DFT results

a-HfO₂ slab with 6.7 surface OH per nm², reaction acetone → acetone* (bound by its C and its O), cell footprint 1.19 nm²
functional: r2SCAN+rVV10
remark: one patch of a glass that a learned potential made
Bader charge of the reacting Hf atom at the transition state: 2.72 e
Bader charge of the reacting C atom at the transition state: 0.97 e